With r2SCAN+U, we obtain for Na3Tl3PuI8 [R-3m, no. 166] a V/N of 41.2 Å³ per atom.
Calculations on Ti2RhIr5 [Amm2, no. 38] with r2SCAN yield a V/N of 14.3 Å³ per atom.
With r2SCAN+rVV10, we obtain for Y3PTe2 [P-3m1, no. 164] a V/N of 26.8 Å³ per atom.
With r2SCAN, we obtain for La3Rh2Pd2Ge4 [Immm, no. 71] a V/N of 21.0 Å³ per atom.
Calculations on Nb4GaC2 [R-3m, no. 166] with r2SCAN yield a V/N of 14.4 Å³ per atom.
Calculations on BaVMoO6 [C2, no. 5] with r2SCAN+U yield a V/N of 14.6 Å³ per atom.
Calculations on La2ZnSi [Fm-3m] with r2SCAN yield a V/N of 25.8 Å³ per atom.
With r2SCAN, we obtain for Mg15Ti [P-6m2, no. 187] a V/N of 22.2 Å³ per atom.
Calculations on SrPd2Si2 [Fddd, no. 70] with r2SCAN yield a V/N of 19.8 Å³ per atom.
With r2SCAN, we obtain for Mn2CrGeS6 [R3, no. 146] a V/N of 18.0 Å³ per atom.
With r2SCAN, we obtain for NbCrRu [Amm2, no. 38] a V/N of 14.8 Å³ per atom.
With r2SCAN, we obtain for Fe2Rh4ZnGa [P4/mmm, no. 123] a V/N of 13.3 Å³ per atom.